DFT results

half-Heusler TiIrAs by LDA -> stiffness matrix element C44 83.70 GPa, VRH Poisson's ratio 0.346, longitudinal acoustic velocity (polycrystalline average) 5.215 km/s, transverse sound velocity vt of the polycrystalline aggregate 2.532 km/s, Debye temperature from elastic constants 332.5 K
Hg5Se4Te (space group R3m) by PET-OMat-S (machine-learned potential) -> stiffness matrix element C44 12.11 GPa, VRH Poisson's ratio 0.337, longitudinal acoustic velocity (polycrystalline average) 2.769 km/s, transverse sound velocity vt of the polycrystalline aggregate 1.372 km/s, Debye temperature from elastic constants 144.4 K
SnCuP (space group P-62m, no. 189) by PET-OMAD-S (machine-learned potential) -> stiffness matrix element C44 19.61 GPa, VRH Poisson's ratio 0.406, longitudinal acoustic velocity (polycrystalline average) 4.070 km/s, transverse sound velocity vt of the polycrystalline aggregate 1.623 km/s, Debye temperature from elastic constants 212.0 K
Au2AgCoIn2 (space group P-4m2, no. 115) by HSE (remark: not the ground state) -> stiffness matrix element C44 22.62 GPa, highest spin magnetic moment among all atomic sites 2.106 μB
NbVW (space group P3m1, no. 156) by MACE-MPA-0 (machine-learned potential) -> stiffness matrix element C44 95.93 GPa, VRH Poisson's ratio 0.370, longitudinal acoustic velocity (polycrystalline average) 5.352 km/s, transverse sound velocity vt of the polycrystalline aggregate 2.432 km/s, Debye temperature from elastic constants 324.4 K
Sr3Cu2Mg2P4 (space group P-3m1) by PET-OMAD-S (machine-learned potential) -> stiffness matrix element C44 44.23 GPa, VRH Poisson's ratio 0.212, longitudinal acoustic velocity (polycrystalline average) 5.445 km/s, transverse sound velocity vt of the polycrystalline aggregate 3.291 km/s, Debye temperature from elastic constants 391.6 K
CaNbNO2 (space group P4mm, no. 99) by PET-OMAD-S (machine-learned potential) -> stiffness matrix element C44 41.77 GPa, VRH Poisson's ratio 0.306, longitudinal acoustic velocity (polycrystalline average) 6.095 km/s, transverse sound velocity vt of the polycrystalline aggregate 3.219 km/s, Debye temperature from elastic constants 450.7 K
Li2BaSbP (space group I4mm) by PET-OMat-S (machine-learned potential) (remark: doubtful: the cell is unstable against strain in DFT) -> stiffness matrix element C44 28.41 GPa, VRH Poisson's ratio 0.138, longitudinal acoustic velocity (polycrystalline average) 4.331 km/s, transverse sound velocity vt of the polycrystalline aggregate 2.807 km/s, Debye temperature from elastic constants 318.1 K
CaRuNiGa2 (space group I-4m2, no. 119) by SevenNet-l3i5 (machine-learned potential) -> stiffness matrix element C44 22.05 GPa, VRH Poisson's ratio 0.382, longitudinal acoustic velocity (polycrystalline average) 4.292 km/s, transverse sound velocity vt of the polycrystalline aggregate 1.878 km/s, Debye temperature from elastic constants 240.2 K
In2Al2PBi3 (space group R3m, no. 160) by PET-OMAD-S (machine-learned potential) -> stiffness matrix element C44 15.51 GPa, VRH Poisson's ratio 0.340, longitudinal acoustic velocity (polycrystalline average) 3.155 km/s, transverse sound velocity vt of the polycrystalline aggregate 1.555 km/s, Debye temperature from elastic constants 164.8 K
Sc2RhZn (space group Fm-3m, no. 225) by GGA-PBEsol -> stiffness matrix element C44 46.62 GPa, VRH Poisson's ratio 0.345, longitudinal acoustic velocity (polycrystalline average) 5.171 km/s, transverse sound velocity vt of the polycrystalline aggregate 2.513 km/s, Debye temperature from elastic constants 326.8 K
TaCr7 (space group I4/mmm, no. 139) by PET-OMat-S (machine-learned potential) -> stiffness matrix element C44 81.08 GPa, VRH Poisson's ratio 0.301, longitudinal acoustic velocity (polycrystalline average) 6.134 km/s, transverse sound velocity vt of the polycrystalline aggregate 3.275 km/s, Debye temperature from elastic constants 470.3 K